First-principles data

Formula, Symmetry, System, Theory, Remark, Result
amorphous Sc2O3, -, "one H2 molecule, at one cell's bottleneck, in a ring of 4 Sc and 4 O atoms, centred 1.6 Å from the nearest atom of the undisturbed glass, closest contact H to O 1.69 Å, at the transition state", r2SCAN+rVV10, "a learned potential made the glass; for the intact gas, which may also react with the glass; the top is approximate, as no saddle converged", "largest harmonic wavenumber of the guest species with the host immobilized 3860 cm-1; guest harm. vib. freq. (2nd highest, glass fixed) 1250 cm-1; rigid-host harmonic frequency ω of guest mode 3 (in descending order of frequency) 1040 cm-1; 4th highest harmonic frequency of the guest (host atoms fixed) 840 cm-1; 5th highest harmonic frequency of the guest (host atoms fixed) 640 cm-1"
θ-TaN(0001) terminated by a full layer of NH at the sites of the next N layer, -, "reaction N-Ta(NtBu)(NEt2)2* + H → N-Ta(NtBu)(NEt2)* + HNEt2 (ligand's removal by a hydrogen atom; following N-H* + Ta(NtBu)(NEt2)3 → N-Ta(NtBu)(NEt2)2* + HNEt2; the grafted Ta is bonded to one N of the surface), 0.89 nm² supercell", transition-state theory on r2SCAN+rVV10, not checked against measurements; its electronic state is in doubt, "log rate (base 10, s⁻¹ per free site) with the gas at 1 Torr as the initial state, at 400 °C 5.1"
α-cristobalite SiO2(101) slab bearing 4.9 single silanols (≡Si-OH) per square nanometer of surface, -, "band of the O-C stretch of CH3 bonded to O (mixed with the bend of CH bonded to two C and Hf; 2 modes per cell) at the reacting site after the step O-H* + Hf(MeCp)2Me(OMe) → O-Hf(MeCp)2(OMe)* + CH4, 1.6 nm² surface cell", DFT (PBEsol), another conformer than in r2SCAN+rVV10; the product may have lower forms, average length of the bonds undergoing the stretching vibration 1.421 angstrom
Pt(111) clean surface, -, "reaction Et* → CH2=CH2* + H* (ligand's decomposition on a metal; following C2H6 → Et* + H), 1.07 nm² supercell", transition-state theory on r2SCAN+rVV10, its electronic state is in doubt, "decadic logarithm of the kinetic constant for passing over the barrier, k in s⁻¹, at 100 °C 5.4; decadic logarithm of the kinetic constant for passing over the barrier, k in s⁻¹, at 200 °C 6.9; decadic logarithm of the kinetic constant for passing over the barrier, k in s⁻¹, at 300 °C 7.9; decadic logarithm of the kinetic constant for passing over the barrier, k in s⁻¹, at 400 °C 8.6"
Ru2Al3, I4/mmm, "Os2Al3-type structure, in shear on (010) along [100], other stresses relaxed", r2SCAN meta-GGA, past the first instability in r2SCAN, volumetric strain at a shear strain of 35% 8.7 %
rutile (titanium dioxide), -, "hydrogen at an interstitial site (H_i), total spin moment of 0 μB in the +1 charge state and 1 μB in the 0 charge state", HSE06 hybrid DFT, depends on the cell's size, ΔQ in the one-dimensional configuration coordinate diagram (+1/0) 2.92 amu^½ Å; largest atomic displacement between the +1 and 0 charge states 0.12 angstrom
wurtzite AlN, P63mc, "S on N's site next to a vacancy of Al, charge -1, spin 1/2, about C1 symmetry, nucleus: Al with 4 N at 1.87 to 1.89 Å, 1.87 Å from the atom with the most spin", r2SCAN on HSE06 geometries, the isotropic part lacks core polarization, isotropic component of the aluminum-27 hyperfine interaction -30.8 MHz; ²⁷Al anisotropic hyperfine constant b (A∥ = a + 2b) 0.82 MHz
amorphous phase of In-Ga-Zn-O with 1:4:1 cation stoichiometry, -, "O atom (bonded to 3 Ga and 1 Zn at 1.84 to 2.23 Å), defect-free quenched configuration #8", LAK on r2SCAN geometries, such values missed their lab check; a learned potential made the glass, ¹⁷O QCC (C_Q) 3.18 MHz